DFT results

Calculations on a Cl atom (bonded to Si, and to Ti of the surface; one of 2 alike) of intact adsorbed SiHCl3 on bare anatase TiO2(101) (coverage 0.86 per nm²) with r2SCAN+rVV10 (remark: at best metastable, as a reacted form is lower) yield a Cl-Si bond distance of 2.05 Å, a bond length between adsorbate Cl and surface Ti of 2.97 Å and a height above the topmost non-hydrogen atom of the adsorbate-free surface of 1.9 Å.
With r2SCAN+rVV10, we obtain for a Cl atom (bonded to Si of the surface) of reacted BCl3 (split into CH3BCl2 (with CH3 from the slab, with no bond to the surface) and Cl (on Si)) on a-SiO2 carrying 2.1 trimethylsilyloxy groups and 2.1 OH per square nanometre (coverage 0.69 per nm²) (remark: one small patch, and a learned potential made the glass; the surface is metastable, as it has a lower form; other products may be lower) a bond length between adsorbate Cl and surface Si of 2.08 Å and a height above the topmost non-hydrogen atom of the adsorbate-free surface of 0.0 Å.
Calculations on a Cl atom (bonded to Si; accepting 2 H bonds from O) of intact adsorbed Si2Cl6 on (0001) surface of β-Si3N4 with OH and NH coverages of 6.0 and 6.0 nm⁻² (coverage 0.67 per nm²) with r2SCAN+rVV10 (remark: the surface is metastable, as it has a lower form; partly dissociated, with a bond stretched by over 18%; a bond of the surface opens) yield a Cl-Si bond distance of 2.47 Å, a shortest d(H···A) of the accepted O–H···A hydrogen bonds of 2.06 Å and a height above the topmost non-hydrogen atom of the adsorbate-free surface of 1.6 Å.